Calculations on CuMgPCl (Pmm2) (at p = 6 GPa) with DFT-LDA yield a calculated band gap of 0.00 eV.

Calculations on a two-dimensional (2D) nanosheet of GeSb2S4 (biaxially strained in plane by +0.5%) with WC (remark: doubtful: so small a gap may close between the k-points) yield a calculated band gap of 0.02 eV.

With HSE, we obtain for ScGe2GaTe5 (P3m1) (on the lattice of ScGe2SbTe5) a calculated band gap of 0.00 eV.

With GGA-PBEsol, we obtain for PtCoFe (C2/m) (+2% isotropic strain within the (100) plane) a calculated band gap of 0.00 eV.

With WC, we obtain for SnSi2Ge3 (I-4m2) (remark: doubtful: the gap is so narrow that the bands may be crossed or inverted) a calculated band gap of 0.06 eV.

With GGA-PBE, we obtain for ZnTe (P63mc) a calculated band gap of 1.00 eV. In the lab, ZnTe (F-43m) shows a band gap of 2.2 eV (approximate).

With HSE, we obtain for Ti2LaLiO6 (I-42m) (at p = 3 GPa) a calculated band gap of 3.57 eV.

With HSE06@PBE, we obtain for Al3BN4 (P-43m) (+3.6% isotropic strain within the (001) plane) a calculated band gap of 4.22 eV.

With HSE, we obtain for Cu5In3O4 (Pm) (at p = 4.5 GPa) a calculated band gap of 0.27 eV.

With r²SCAN, we obtain for In2Ga3AlSb6 (P3m1) (+1% biaxial strain in the (0001) plane, other dimensions held) a calculated band gap of 0.00 eV.

With RPBE, we obtain for SnPb (I-4m2) a calculated band gap of 0.00 eV.

With PBE0@PBE, we obtain for In2SeS (P3m1) a calculated band gap of 1.83 eV.

Calculations on Zn2CaP2 (P-3m1) (+1.5% isotropic strain within the (11-20) plane) with GW (G₀W₀@PBEsol) yield a calculated band gap of 1.44 eV.

Calculations on PbGeO2 (P4/nmm) (on the lattice of SnGeO2) with r²SCAN yield a calculated band gap of 1.32 eV.

Calculations on In3Y2BN6 (Cm) with HSE03 yield a calculated band gap of 1.39 eV.

Calculations on Ca2OsGaO6 (Fm-3m) with HSEsol (remark: not the ground state) yield a calculated band gap of 1.79 eV.

Calculations on HgCdSSe (R3m) (-3% (0001) biaxial strain, out-of-plane dimension fixed) with revPBE yield a calculated band gap of 0.16 eV.

With HSE06@PBE, we obtain for a two-dimensional (2D) nanosheet of WSeS (uniaxial strain εxx = +1.5%, x ∥ shortest lattice vector) a calculated band gap of 2.09 eV.

Calculations on In3Ga2ScN6 (C2/m) with DFT-LDA yield a calculated band gap of 1.06 eV.

With GGA-PBEsol, we obtain for wolframite-type MgWO4 (P2/c) (+0.8% biaxial strain in the (100) plane) a calculated band gap of 3.29 eV. As measured, unstrained MgWO4 (wolframite, P2/c) has a band gap of 4.06 eV (direct, optical absorption).

With mBJ, we obtain for spinel Ni2GeO4 (in the ferromagnetic phase) a calculated band gap of 3.24 eV.

Calculations on ScFeLa2O6 (R-3) with GGA-PBE (remark: doubtful) yield a calculated band gap of 0.00 eV.

Calculations on tetragonal chalcocite (Cu2S) with HSE yield a calculated band gap of 1.74 eV. Experimentally, Cu2S (P21/c) has a band gap of 1.2 eV (indirect).

Calculations on Cd3Se2Te (Cmc21) (+2% isotropic strain within the (010) plane) with HSE06@PBE yield a calculated band gap of 1.03 eV.